Simulation summary

compound, symmetry, system, method, remark, surface energy [J m⁻²]
cobalt manganese sulfide (CoMnS₃), P2₁/m, "(010) face, film 11.4 angstroms in thickness", LDA, doubtful: it includes the strain energy of another functional's geometry, 1.0
Ag2 Au1 Se4 Si1(100) slab, I4̄2m, film 8.7 angstroms in thickness, BEEF-vdW, doubtful: it includes the strain energy of another functional's geometry, 0.2
Ge1 Rh1 Sc2 Si1(001) slab, C2/m, film 8.4 angstroms in thickness, HSE06, doubtful: it includes the strain energy of another functional's geometry, 1.3
MoRu4Co, P-6m2, "(11-20) surface, 6.7 Å film", HSE06, doubtful: it includes the strain energy of another functional's geometry, 2.6
Sc-Pd-In compound ScPdIn₂, Cmcm, "(001) face, film 7.3 angstroms in thickness", r2SCAN, -, 1.3
Al1 As1 Ga2 N2(100) slab, Imm2, film 3.4 angstroms in thickness, PBEsol, -, 0.7
calcium nitride (Ca₃N₂), P3̄m1, "(112̄0) face, film 9.6 angstroms in thickness", PET-MAD-S 1.6 (machine-learned potential), -, 1.1
calcium copper arsenide (CaCu₂As₂), P3̄m1, "(112̄0) face, film 4.0 angstroms in thickness", HSE06, doubtful: it includes the strain energy of another functional's geometry, 0.6
Ag1 Ba1 S2 Sc1 Se1(110) slab, Cmcm, film 11.5 angstroms in thickness, HSE06, -, 0.4
cesium chromium telluride (Cs₄CrTe₄), I4̄2m, "(110) face, film 15.9 angstroms in thickness", MACE-MPA-0 (machine-learned potential), -, 0.2
C2 O1 Ti4(001) slab, C2/m, film 13.9 angstroms in thickness, r2SCAN, -, 2.3
Br6 Po1 Rb2(111) slab, Fm3̄m, film 18.7 angstroms in thickness, r2SCAN, -, 0.1
yttrium vanadium oxide (Y₂V₂O₇), C2/m, "(110) face, film 16.0 angstroms in thickness", r2SCAN, -, 1.0
cesium potassium rhodium chloride (Cs₂KRhCl₆), Fm3̄m, "(110) face, film 7.4 angstroms in thickness", MACE-MPA-0 (machine-learned potential), -, 0.2
hafnium zirconium nitride (HfZr₂N), R3̄m, "(112̄0) face, film 8.0 angstroms in thickness", PBEsol, -, 2.1
Ta-Mo compound Ta₇Mo, R3̄m, "(112̄0) face, film 4.6 angstroms in thickness", r2SCAN, -, 2.7